At the DFT (r2SCAN) level, an O atom (bonded to 1 Ga and 2 Zn; to 1 Ga and 3 Zn without the defect; 3.58 Å from the defect) at an O vacancy holding one H (charge -1; as H on metal; the missing O was bonded to 3 Ga; nearest metals Ga at 1.5 Å, Ga at 1.9 Å, Ga at 2.0 Å, Zn at 2.5 Å and Zn at 3.4 Å) in amorphous Ga-Zn oxide (Ga:Zn = 1:2) (remark: such values missed their lab check; a learned potential made the glass; it may ionize in a larger cell; metals trap two of the electrons, and in HSE06 such forms are almost never as stable as charge +1) shows a ¹⁷O NMR quadrupolar coupling parameter C_Q of 4.05 MHz and an asymmetry ηQ of the quadrupole coupling tensor of 0.77.
At the DFT-PBEsol level, a single P adatom on monolayer MoSe₂ (remark: the same calculation in r2SCAN+rVV10 missed its lab check on barriers) shows an adatom migration barrier for hopping in the most favorable direction of 0.233 eV.